First-principles data

formula	symmetry	case	method	remark	result
Zn4SeS3	No. 215	Mn incorporated on the Zn sublattice, atomically ordered alloy	DD-RSH-CAM	-	nearest-neighbour Mn–S distance, charge state 0 2.42 Å; manganese displacement from the lattice site in the 0 charge state 0.03 Å
wurtzite cadmium sulfide	No. 186	Mn interstitial	DFT-HSE06	this charge state isn't settled	nearest-neighbour Mn–S distance, charge state +2 2.47 Å